r2SCAN+rVV10 gives a polar orthorhombic HfO$_{2}$(111) thin film (space group Pca2_1) with iridium (111) top and bottom electrodes shorted together (6 cation planes thick, fcc Ir strained to fit the film, abrupt single-domain model, polarization counted from cubic fluorite, at the interface that the polarization points toward) (remark: not checked against measurements) an interfacial O–Ir contact density (O in the film, Ir in the electrode) of 6.7 per nm², a minimum distance between O in the film and Ir in the electrode of 2.04 angstrom, an average length of interfacial contacts between O atoms of the film and Ir atoms of the electrode of 2.10 angstrom, an interfacial Hf–Ir contact density (Hf in the film, Ir in the electrode) of 31.2 per nm², a minimum distance between Hf in the film and Ir in the electrode of 2.89 angstrom and an average length of interfacial contacts between Hf atoms of the film and Ir atoms of the electrode of 3.32 angstrom.
r2SCAN+rVV10 gives a shorted capacitor of polar (Pca21) Hf0.5Zr0.5O2 (001) between Ir(110) electrodes (8 cation planes thick, ordered alloy, fcc Ir strained to fit the film, abrupt single-domain model, polarization counted from cubic fluorite, at the interface that the polarization points toward) (remark: not checked against measurements) an interfacial O–Ir contact density (O in the film, Ir in the electrode) of 7.6 per nm², a minimum distance between O in the film and Ir in the electrode of 2.09 angstrom, an average length of interfacial contacts between O atoms of the film and Ir atoms of the electrode of 2.14 angstrom, an interfacial Zr–Ir contact density (Zr in the film, Ir in the electrode) of 12.6 per nm², a minimum distance between Zr in the film and Ir in the electrode of 2.63 angstrom and an average length of interfacial contacts between Zr atoms of the film and Ir atoms of the electrode of 3.12 angstrom.
r2SCAN+rVV10 predicts that a shorted capacitor of polar (Pca21) ZrO2 (111) between Ir(111) electrodes (6 cation planes thick, fcc Ir strained to fit the film, abrupt single-domain model, polarization counted from cubic fluorite, at the interface that the polarization points away from) (remark: not checked against measurements) has an interfacial O–Ir contact density (O in the film, Ir in the electrode) of 8.8 per nm², a minimum distance between O in the film and Ir in the electrode of 1.99 angstrom, an average length of interfacial contacts between O atoms of the film and Ir atoms of the electrode of 2.12 angstrom, an interfacial Zr–Ir contact density (Zr in the film, Ir in the electrode) of 30.6 per nm², a minimum distance between Zr in the film and Ir in the electrode of 2.90 angstrom and an average length of interfacial contacts between Zr atoms of the film and Ir atoms of the electrode of 3.45 angstrom.